Sr3Cu2Sc2O5S2 (space group I4/mmm); optB88-vdW; formation energy -2.7 eV/atom